First-principles data

La₃CoGa₃Ge₂(10-10) in No. 189 (12.4 Å film) was studied in MACE-MPA-0 (machine-learned potential), where its γ_surf equals 0.8 J/m2.
La₃Pd₂CuIn₃(10-10) in No. 189 (6.6 Å film) was studied in HSE06 (remark: doubtful: it includes the strain energy of another functional's geometry), where its γ_surf equals 1.1 J/m2.
Nb₂IrCo₃(10-10) in No. 194 (8.2 Å film) was studied in HSE06 (remark: doubtful: it includes the strain energy of another functional's geometry), where its γ_surf equals 2.7 J/m2.
The (11-20) surface of GaAl3N3As in P3m1 (4.9 Å film) was studied in r2SCAN, where its γ_surf equals 1.0 J/m2.
Within r2SCAN+rVV10, SrScCuTe₃(010) in No. 11 (4.2 Å film) is found to have a γ_surf of 0.5 J/m2.
Within r2SCAN, Cd₂Hg₂ZnSe₅(100) in No. 119 (4.2 Å film) is found to have a γ_surf of 0.2 J/m2.
Within PBEsol, the (100) surface of Ti2Pt2Pd in P4/mbm (7.3 Å film) is found to have a γ_surf of 2.4 J/m2.
Al₂PAs(100) in No. 31 (5.9 Å film) was studied in PBEsol, where its γ_surf equals 0.9 J/m2.
The (11-20) surface of Sc2SbS in R3m (3.7 Å film) was studied in r2SCAN+SOC, where its γ_surf equals 0.8 J/m2.
Within r2SCAN+rVV10, NbSi(001) in No. 198 (7.5 Å film) is found to have a γ_surf of 2.2 J/m2.
Mg₂AgAlSe₄(100) in No. 121 (11.9 Å film) was studied in r2SCAN, where its γ_surf equals 0.8 J/m2.
Within PBEsol, Zr₈Au(001) in No. 139 (6.3 Å film) is found to have a γ_surf of 1.7 J/m2.
Within PBEsol, YCuSb₂(100) in No. 129 (10.6 Å film) is found to have a γ_surf of 0.9 J/m2.
In₂Te(001) in No. 12 (6.2 Å film) was studied in r2SCAN (remark: doubtful: it includes the strain energy of another functional's geometry), where its γ_surf equals 0.1 J/m2.
Within PBEsol, Ti₃TaMo₈(001) in No. 71 (4.8 Å film) is found to have a γ_surf of 3.9 J/m2.
Within PET-OMat-S (machine-learned potential), V₇Cr(100) in No. 139 (4.2 Å film) is found to have a γ_surf of 2.5 J/m2.
Ti₂Ta₂Zn(100) in No. 69 (3.5 Å film) was studied in r2SCAN, where its γ_surf equals 2.2 J/m2.
Within r2SCAN+SOC, Rb₂ZrCl₄Br₂(010) in No. 12 (14.5 Å film) is found to have a γ_surf of 0.1 J/m2.
Within rev-vdW-DF2, PbSn₂Se₂Te(11-20) in No. 156 (6.5 Å film) (remark: doubtful: it includes the strain energy of another functional's geometry) is found to have a γ_surf of 0.5 J/m2.
K₂TlBr₃(100) in No. 71 (9.3 Å film) was studied in PBEsol, where its γ_surf equals 0.2 J/m2.
Within PBEsol, GaAl₄PAs₄(010) in No. 8 (8.0 Å film) is found to have a γ_surf of 0.8 J/m2.
Within r2SCAN, the (0001) surface of CmCl3 in P63/m (6.2 Å film) is found to have a γ_surf of 0.5 J/m2.
The (110) surface of TiV2Ir in Ama2 (3.9 Å film) was studied in PET-OMAD-S (machine-learned potential), where its γ_surf equals 2.6 J/m2.
MgIn₂Po₄(101) in No. 121 (5.7 Å film) was studied in HISS (remark: doubtful: it includes the strain energy of another functional's geometry), where its γ_surf equals 0.2 J/m2.